{"compound": "Y4Zr4Pb3Sb", "space_group": "No. 107", "method": "vdW-DF-C09", "remark": "doubtful: it includes the strain energy of another functional's geometry", "mixing enthalpy with respect to P4/nmm YZrPb and P4/nmm YZrSb [meV atom⁻¹]": 1.713}